Crystal & System & Method & Remark & Result \\
\hline
beta-Ga2O3 (C2/m) containing 1.6×10²¹ selenium atoms per cubic centimeter in place of 4.17% of its gallium atoms & ordered neutral dopants, site CN = 4 (O neighbors), undoped-host lattice (r2SCAN), site sym. m, w/o SOC & TASK on r2SCAN geometries & not checked against measurements; another form is close in energy, and other methods may prefer it & calculated average energy above EV of the second-lowest majority-spin defect band in the gap 1.99 eV; calculated second-lowest majority-spin in-gap impurity band bottom above the VBM 1.95 eV; calculated E_top − E_VBM of the second-lowest majority-spin impurity band in the gap 2.02 eV; occupation of the second majority-spin in-gap impurity band counted up from the lowest 100 %; Se character of the second-lowest majority-spin impurity band in the band gap 47 %; projection of the second-lowest majority-spin in-gap impurity band onto the atoms adjacent to Se 39 % \\
β-Ga2O3 (C2/m) with V on 4.17% of the Ga sites (1.6×10²¹ cm⁻³) & periodic array of neutral dopants, site beside 6 O, at the undoped r2SCAN lattice, site symmetry m, no spin-orbit coupling & TASK on r2SCAN geometries & not checked against measurements & calculated average energy above EV of the second-lowest majority-spin defect band in the gap 2.67 eV; calculated second-lowest majority-spin in-gap impurity band bottom above the VBM 2.65 eV; calculated E_top − E_VBM of the second-lowest majority-spin impurity band in the gap 2.69 eV; occupation of the second majority-spin in-gap impurity band counted up from the lowest 100 %; V character of the second-lowest majority-spin impurity band in the band gap 86 %; projection of the second-lowest majority-spin in-gap impurity band onto the atoms adjacent to V 9 % \\